First-principles data

formula	symmetry	system	functional	remark	result
HfTa3C4	Pm-3m	-	GGA-PBEsol	-	line resistivity at 8 nm linewidth and 300 K (square cross-section) 20.9 micro-ohm cm
α-quartz BeF2	P3_121	-	r²SCAN0	without LO-TO splitting	highest Γ-point phonon frequency 900 cm^-1
thulium gallium germanide Tm2GaGe	P2_1/m	-	phonons alone in r²SCAN, at 300 K	-	electron MFP at 300 K from r²SCAN 5.7 nm
perovskite CaHfS3	-	-	r²SCAN with the gap of HSE06, with independent particles	-	extinction coefficient k of the film at 365 nm 0.86; n_film(365 nm) 3.43
bismuth niobium oxide Bi24Nb2O41	P222	(110) slab	r²SCAN	-	E_surf 0.51 J/m²
Cu2GaBS4	I-4	gap: HSE06, wavelength: 589, thickness: 500	an independent-particle absorption spectrum (r²SCAN, shifted to HSE06's gap)	-	computed absorption onset relative to the band gap 0.13 eV; real part of the complex refractive index at 589 nm 2.77; Δn(589 nm) 0.010
Ca2ZnGa3 intermetallic	Cm	-	r²SCAN, from the optical spectrum	-	intraband plasma frequency 3.80 eV
zircon GdVO4	-	-	r²SCAN+U	-	computed E_P at the smallest direct gap 0.00 eV; computed absorption onset relative to the band gap 0.26 eV; Δn(589 nm) 0.209; real part of the complex refractive index at 589 nm 2.25